Calculated properties

formula  space group  system  functional  result
Sr2MgWO6  I4/m  +1% biaxial strain in the (001) plane  DFT (PBE)  strain energy 1.713 meV per atom; ⟨σ∥⟩ (tension positive) 2.105 GPa
SiC3  Imm2, no. 44  +1% [100] uniaxial strain  DFT (PBEsol)  longest Si bond length in the first coordination shell 1.921 Å; average Poisson strain -0.087 %